{"formula": "Ge dangling bond backed by two Si and one Ge near the interface of SiO2 on relaxed Si0.5Ge0.5(001)", "case": "0.5 Å into the Si0.5Ge0.5 from interface 2, total charge 0, reaction: Ge• + HF → Ge-F + H", "xc": "HISS + transition-state theory with a kT/h prefactor", "remark": "one path at one site in one model; the released atom ends up bonded, not free; not checked against measurements", "log10 kf (kf in s⁻¹, ZPE-corrected) at 125 °C": -1.6, "log10 kf (kf in s⁻¹, ZPE-corrected) at 400 °C": 4.6, "log10 of the ZPE-corrected reverse rate constant in s⁻¹ at 125 °C": -2.7, "log10 of the ZPE-corrected reverse rate constant in s⁻¹ at 400 °C": 3.9}
{"formula": "SiO2 on Si(001) (model 3)", "case": "Si dangling bond (backed by three Si, a centre of the Pb family) near the interface, 0.9 Å into the Si from interface 1, total charge 0, reaction: Si-H + HCl → Si-Cl + H2", "xc": "r2SCAN + transition-state theory with a kT/h prefactor", "remark": "one path at one site in one model; not checked against measurements", "log10 kf (kf in s⁻¹, ZPE-corrected) at 125 °C": 2.8, "log10 kf (kf in s⁻¹, ZPE-corrected) at 400 °C": 7.1, "log10 of the ZPE-corrected reverse rate constant in s⁻¹ at 125 °C": -8.0, "log10 of the ZPE-corrected reverse rate constant in s⁻¹ at 400 °C": 0.8}